DFT results

| Formula | Case | Method | Remark | Result |
|---|---|---|---|---|
| H_i in a-In-Zn-O (In:Zn = 5:1) | per-site values, averaged | HSE06 (relaxed in HSE06) + transition-state theory with r²SCAN prefactors | a learned potential made the glass; not checked against measurements; in r2SCAN it would probably ionise first at most sites; a larger cell would probably lower r2SCAN's barrier at some sites | log10(rate/s⁻¹) at T = 100 °C, metal-bound H hopping to another metal by the lowest-barrier path, charge -1 1.5 |
| H at an interstitial site in amorphous Ga-Sn-Zn oxide (Ga:Sn:Zn = 1:2:4 at. ratio) | per-site values, averaged | HISS + transition-state theory with r²SCAN prefactors | a learned potential made the glass; not checked against measurements | log10(rate/s⁻¹) at T = 100 °C, metal-bound H hopping to another metal by the lowest-barrier path, charge -1 0.5; log10(rate/s⁻¹) at T = 250 °C, metal-bound H hopping to another metal by the lowest-barrier path, charge -1 4.3; log10(rate/s⁻¹) at T = 400 °C, metal-bound H hopping to another metal by the lowest-barrier path, charge -1 6.3 |